{"formula": "Sr2ZnO2Cl2", "sg": "I4/mmm", "xc": "SevenNet-l3i5 (machine-learned potential)", "elastic tensor component C44 [GPa]": 24.74, "isotropic Poisson ratio (VRH)": 0.270, "longitudinal sound speed in the polycrystalline material [km s⁻¹]": 4.632, "transverse elastic wave velocity in the polycrystal [km s⁻¹]": 2.600, "elastic Debye temperature θD [K]": 325.0}
{"formula": "Mg₃Ga", "sg": "Pm3̄m", "xc": "PBEsol", "elastic tensor component C44 [GPa]": 26.88, "isotropic Poisson ratio (VRH)": 0.273, "longitudinal sound speed in the polycrystalline material [km s⁻¹]": 5.095, "transverse elastic wave velocity in the polycrystal [km s⁻¹]": 2.846, "elastic Debye temperature θD [K]": 347.3}
{"formula": "SrNiAu2", "sg": "R3m", "xc": "PET-OMat-S (machine-learned potential)", "elastic tensor component C44 [GPa]": 14.30, "isotropic Poisson ratio (VRH)": 0.340, "longitudinal sound speed in the polycrystalline material [km s⁻¹]": 2.919, "transverse elastic wave velocity in the polycrystal [km s⁻¹]": 1.439, "elastic Debye temperature θD [K]": 169.4}
{"formula": "BSi2As", "sg": "I-42d", "xc": "PBEsol", "elastic tensor component C44 [GPa]": 102.4, "isotropic Poisson ratio (VRH)": 0.200, "Vickers hardness predicted by an empirical model [GPa]": 12.61, "longitudinal sound speed in the polycrystalline material [km s⁻¹]": 7.806, "transverse elastic wave velocity in the polycrystal [km s⁻¹]": 4.779, "elastic Debye temperature θD [K]": 622.0}
{"formula": "AgCu2SbTe4", "sg": "I-42m", "xc": "PET-MAD-S 1.6 (machine-learned potential)", "elastic tensor component C44 [GPa]": 10.14, "isotropic Poisson ratio (VRH)": 0.403, "longitudinal sound speed in the polycrystalline material [km s⁻¹]": 3.103, "transverse elastic wave velocity in the polycrystal [km s⁻¹]": 1.251, "elastic Debye temperature θD [K]": 136.1}
{"formula": "Ti4TaW3Al2", "sg": "P4mm", "xc": "MACE-MPA-0 (machine-learned potential)", "elastic tensor component C44 [GPa]": 73.56, "isotropic Poisson ratio (VRH)": 0.306, "longitudinal sound speed in the polycrystalline material [km s⁻¹]": 4.964, "transverse elastic wave velocity in the polycrystal [km s⁻¹]": 2.622, "elastic Debye temperature θD [K]": 343.5}
{"formula": "Hf₂SnN", "sg": "R3̄m", "xc": "PET-MAD-S 1.6 (machine-learned potential)", "elastic tensor component C44 [GPa]": 57.18, "isotropic Poisson ratio (VRH)": 0.290, "longitudinal sound speed in the polycrystalline material [km s⁻¹]": 4.281, "transverse elastic wave velocity in the polycrystal [km s⁻¹]": 2.328, "elastic Debye temperature θD [K]": 301.5}
{"formula": "Mg6LaZr", "sg": "P4/mmm", "xc": "PET-OMat-S (machine-learned potential)", "elastic tensor component C44 [GPa]": 39.82, "isotropic Poisson ratio (VRH)": 0.242, "longitudinal sound speed in the polycrystalline material [km s⁻¹]": 4.836, "transverse elastic wave velocity in the polycrystal [km s⁻¹]": 2.823, "elastic Debye temperature θD [K]": 323.0}
{"formula": "MgPdInSn", "sg": "P3m1", "xc": "PET-MAD-S 1.6 (machine-learned potential)", "elastic tensor component C44 [GPa]": 18.97, "isotropic Poisson ratio (VRH)": 0.340, "longitudinal sound speed in the polycrystalline material [km s⁻¹]": 3.659, "transverse elastic wave velocity in the polycrystal [km s⁻¹]": 1.800, "elastic Debye temperature θD [K]": 211.7}
{"formula": "Cs₂AgIrCl₆", "sg": "P3̄m1", "xc": "PET-OMAD-S (machine-learned potential)", "elastic tensor component C44 [GPa]": 0.91, "isotropic Poisson ratio (VRH)": 0.316, "longitudinal sound speed in the polycrystalline material [km s⁻¹]": 1.787, "transverse elastic wave velocity in the polycrystal [km s⁻¹]": 0.927, "elastic Debye temperature θD [K]": 100.5}
{"formula": "ScLiZnAl", "sg": "F4̄3m", "xc": "PBEsol", "elastic tensor component C44 [GPa]": 67.38, "isotropic Poisson ratio (VRH)": 0.225, "longitudinal sound speed in the polycrystalline material [km s⁻¹]": 6.079, "transverse elastic wave velocity in the polycrystal [km s⁻¹]": 3.620, "elastic Debye temperature θD [K]": 475.7}
{"formula": "Ta₂PtCu₃", "sg": "R3̄m", "xc": "PET-MAD-S 1.6 (machine-learned potential)", "elastic tensor component C44 [GPa]": 97.67, "isotropic Poisson ratio (VRH)": 0.310, "longitudinal sound speed in the polycrystalline material [km s⁻¹]": 4.720, "transverse elastic wave velocity in the polycrystal [km s⁻¹]": 2.476, "elastic Debye temperature θD [K]": 340.8}
{"formula": "CaCo₃B₂", "sg": "P6/mmm", "xc": "SevenNet-l3i5 (machine-learned potential)", "elastic tensor component C44 [GPa]": 95.12, "isotropic Poisson ratio (VRH)": 0.315, "longitudinal sound speed in the polycrystalline material [km s⁻¹]": 6.924, "transverse elastic wave velocity in the polycrystal [km s⁻¹]": 3.601, "elastic Debye temperature θD [K]": 541.8}
{"formula": "AgGaSnO4", "sg": "I-4", "xc": "SevenNet-0 (machine-learned potential)", "elastic tensor component C44 [GPa]": 23.28, "isotropic Poisson ratio (VRH)": 0.363, "longitudinal sound speed in the polycrystalline material [km s⁻¹]": 3.870, "transverse elastic wave velocity in the polycrystal [km s⁻¹]": 1.795, "elastic Debye temperature θD [K]": 234.3}
{"formula": "CaLaAsTe", "sg": "R3m", "xc": "PET-OMAD-S (machine-learned potential)", "elastic tensor component C44 [GPa]": 34.56, "isotropic Poisson ratio (VRH)": 0.268, "longitudinal sound speed in the polycrystalline material [km s⁻¹]": 3.750, "transverse elastic wave velocity in the polycrystal [km s⁻¹]": 2.111, "elastic Debye temperature θD [K]": 224.7}
{"formula": "Ca₂MgNAs", "sg": "P4/mmm", "xc": "PBEsol", "elastic tensor component C44 [GPa]": 63.58, "isotropic Poisson ratio (VRH)": 0.175, "longitudinal sound speed in the polycrystalline material [km s⁻¹]": 6.697, "transverse elastic wave velocity in the polycrystal [km s⁻¹]": 4.202, "elastic Debye temperature θD [K]": 517.4}
{"formula": "LiPbF₃", "sg": "R3m", "xc": "PBEsol", "elastic tensor component C44 [GPa]": 0.31}
{"formula": "KBaSeI", "sg": "P4/mmm", "xc": "PET-OMAD-S (machine-learned potential)", "elastic tensor component C44 [GPa]": 5.59, "isotropic Poisson ratio (VRH)": 0.268, "longitudinal sound speed in the polycrystalline material [km s⁻¹]": 3.045, "transverse elastic wave velocity in the polycrystal [km s⁻¹]": 1.714, "elastic Debye temperature θD [K]": 168.8}
{"formula": "RaNiBr6", "sg": "R-3m", "xc": "HSE06", "elastic tensor component C44 [GPa]": 7.40, "isotropic Poisson ratio (VRH)": 0.314, "longitudinal sound speed in the polycrystalline material [km s⁻¹]": 1.980, "transverse elastic wave velocity in the polycrystal [km s⁻¹]": 1.032, "elastic Debye temperature θD [K]": 109.0}
{"formula": "NbRu3Si4", "sg": "R3", "xc": "SevenNet-l3i5 (machine-learned potential)", "elastic tensor component C44 [GPa]": 51.16, "isotropic Poisson ratio (VRH)": 0.331, "longitudinal sound speed in the polycrystalline material [km s⁻¹]": 5.591, "transverse elastic wave velocity in the polycrystal [km s⁻¹]": 2.810, "elastic Debye temperature θD [K]": 388.1}
{"formula": "Pd5SbGe", "sg": "P4/mmm", "xc": "MACE-MPA-0 (machine-learned potential)", "elastic tensor component C44 [GPa]": 51.20, "isotropic Poisson ratio (VRH)": 0.355, "longitudinal sound speed in the polycrystalline material [km s⁻¹]": 4.319, "transverse elastic wave velocity in the polycrystal [km s⁻¹]": 2.046, "elastic Debye temperature θD [K]": 268.3}
{"formula": "MoB₂", "sg": "I4₁/amd", "xc": "MACE-MPA-0 (machine-learned potential)", "elastic tensor component C44 [GPa]": 150.0, "isotropic Poisson ratio (VRH)": 0.301, "longitudinal sound speed in the polycrystalline material [km s⁻¹]": 8.127, "transverse elastic wave velocity in the polycrystal [km s⁻¹]": 4.337, "elastic Debye temperature θD [K]": 701.7, "expt.": "MoB2 (phase not stated): Debye temperature = 534 K (calorimetric, low-temperature heat capacity)"}
{"formula": "Ag₄TiS₄", "sg": "I4̄2m", "xc": "PET-OMat-S (machine-learned potential)", "elastic tensor component C44 [GPa]": 11.34, "highest Γ-point phonon frequency of the simulation cell [1/cm]": 363.5, "isotropic Poisson ratio (VRH)": 0.342, "longitudinal sound speed in the polycrystalline material [km s⁻¹]": 3.618, "transverse elastic wave velocity in the polycrystal [km s⁻¹]": 1.775, "elastic Debye temperature θD [K]": 210.1}
{"formula": "Cd₄SSeTe₂", "sg": "I4̄2m", "xc": "MACE-MPA-0 (machine-learned potential)", "elastic tensor component C44 [GPa]": 19.72, "isotropic Poisson ratio (VRH)": 0.344, "longitudinal sound speed in the polycrystalline material [km s⁻¹]": 3.291, "transverse elastic wave velocity in the polycrystal [km s⁻¹]": 1.605, "elastic Debye temperature θD [K]": 168.9}